First-principles data

With HSE06-D3//r²SCAN+rVV10, we obtain for acetic acid adsorbed on α-cristobalite SiO2(101) with 4.9 Si-CH3 per nm² (coverage 0.61 per nm², intact) (remark: not checked against measurements) an adsorbate binding energy Eb (more negative = stronger binding) of -0.49 eV.
Calculations on AlMe2Cl adsorbate on Si(100)-(2×1) with every dimer atom carrying one Cl (coverage 0.85 per nm², intact) with rev-vdW-DF2//r²SCAN+rVV10 (remark: not checked against measurements; counts from the monomer, though the vapour can be largely dimers; at best metastable, as a reacted form is lower in r2SCAN+rVV10) yield an adsorbate binding energy Eb (more negative = stronger binding) of -0.36 eV.
With r²SCAN+rVV10, we obtain for atomic N on bare m-HfO2 (-111) (coverage 0.76 per nm²) (remark: not checked against measurements; a bond of the surface opens) an adsorbate binding energy Eb (more negative = stronger binding) of -1.96 eV and an E_ads (vs. ½ N2) of 2.84 eV.